DFT results

formula & symmetry & case & functional & volume [Å³/atom] \\
\hline
Co5CuSn2 & Pmm2 & - & PET-OMat-S (machine-learned potential) & 13 \\
FeCo2NiB4 & Amm2 & +2.4% uniaxial strain along [001] & DFT (PBEsol) & 8 \\
wurtzite Si0.5Ge0.5 & - & -1.5% [1-100] uniaxial strain & DFT (LDA) & 20 \\
Ru3Pt & Pmm2 & - & DFT (r2SCAN) & 14 \\